DFT results

PET-OMat-S (machine-learned potential) gives Al2Mn5C3 (No. 166) a single-crystal elastic constant C44 of 88.41 GPa, a Poisson's ratio ν_H in the Hill approximation of 0.265, a polycrystalline longitudinal elastic wave velocity v_l of 7.086 km s⁻¹, a S-wave velocity of the polycrystalline material of 4.005 km s⁻¹ and a θ_D from the mean sound velocity of 603.2 K.
DFT-HSE06 gives NbLaPb2O6 (No. 12) a calculated direct band gap of 3.281 eV and a median optical excitation energy of 7.477 eV.
DFT-PBEsol gives ZnAg2Pt6 (No. 69) (biaxially strained by +1.2% in the (001) plane) a D(E) averaged from about 0.2 eV below to about 0.2 eV above E_F of 0.956 states/eV per atom, a ΔE vs. the undeformed cell of 3.002 meV/atom and a mean biaxial stress (tension positive) of 2.542 GPa.
MACE-MPA-0 (machine-learned potential) gives AuPdSb2 (No. 164) (P = 2 GPa) a volume of 22.3 Å^3/atom.